Simulation summary

Task: estimate the DFT-r2SCAN result for orthorhombic HfZrV2Sn2 (Cmcm, orthorhombic).
Answer: average distance between Zr and its 5 nearest neighbours 2.882 angstrom